Computed values

With LAK on r2SCAN geometries, we obtain for a Ga atom (bonded to 4 O at 1.79 to 1.98 Å) in amorphous InGaZnO4 (cooled at 3 K/ps) (defect-free, quenched sample 4) (remark: such values missed their lab check; a learned potential made the glass) a quadrupole coupling C_Q of ⁷¹Ga of 34.8 MHz.